a-InGaZnO$_4$ at a low density of 5.53 g/cm³, O atom (bonded to 3 In and 1 Zn; 2.65 Å from the defect) at an O vacancy holding one H (charge +1; as H on metal; the missing O was bonded to 3 In and 1 Zn; nearest metals In at 1.8 Å, In at 2.5 Å, In at 2.8 Å, In at 2.9 Å and Zn at 3.0 Å) by HSE06 on r2SCAN geometries (remark: such values missed their lab check; a learned potential made the glass; the sign means little, as η is near 1) -> quadrupole coupling C_Q of ¹⁷O -3.24 MHz